Simulation summary

## MgCd3Zn2S6, (10-10) film, approximately 12 Å in thickness, {11-20}-oriented in the parent hexagonal frame, tellurium in place of the outermost sulfur
r2SCAN results
electron affinity: 3.56 eV

## CmCl3 [P63/m], (0001) surface, 10.3 Å film
r2SCAN results
electron affinity: 3.83 eV

## Tl5BiTe4 [C2/m], (010) surface, 9.0 Å film
LDA results
electron affinity: 3.93 eV

## Mg2ZnO3 [Ama2], (010) facet, t_film = 7.9 Å
LDA results
electron affinity: 3.75 eV

## InAl3As4 [P3m1], (11-20) facet, t_film = 10.2 Å
PBEsol results
electron affinity: 3.98 eV

## SrCoSeO6 [P312], (11-20) facet, t_film = 9.7 Å
PBEsol results
remark: doubtful
electron affinity: 5.89 eV

## MgPb2SSe2 [Imm2], (100) facet, t_film = 4.1 Å
vdW-DF3-opt2 results
electron affinity: 3.26 eV

## YBiO4 [P2/c], (001) facet, t_film = 5.4 Å
HSE06 results
electron affinity: 5.11 eV

## Mo2S2SeTe, sheet
r2SCAN results
remark: doubtful
electron affinity: 3.84 eV

## SiSn [P63mc], (11-20) surface, 8.4 Å film, hydrogen-capped
WC results
electron affinity: 3.30 eV

## Rb5H3Cl2 [C2/m], (100) facet, t_film = 6.2 Å
optB88-vdW results
electron affinity: 0.73 eV

## Ni2PtF8 [C2/m], (001) facet, t_film = 8.3 Å
GAM results
remark: not the ground state
electron affinity: 6.54 eV

## K2NiF4-type Ca2SiO4 [I4/mmm], (100) surface, 3.6 Å film
LDA results
electron affinity: 1.20 eV

## Tl2SeCl2Br4 [I4/m], (101) facet, t_film = 11.6 Å
r2SCAN results
electron affinity: 4.71 eV

## LaTlSeTe [R3m], (11-20) facet, t_film = 6.7 Å
HSE06 results
electron affinity: 2.94 eV

## nickel diselenide, Br_Se in a sheet, doped with 5.56% bromine
MS1 results
electron affinity: 4.99 eV